DFT results

| formula | space group | functional | isotropic aggregate VP [km/s] | shear sound speed (polycrystalline) [km/s] | Debye temperature derived from elastic moduli [K] |
|---|---|---|---|---|---|
| CuAgCo₂ | R3m | DFT-PBEsol | 5.220 | 2.638 | 381.0 |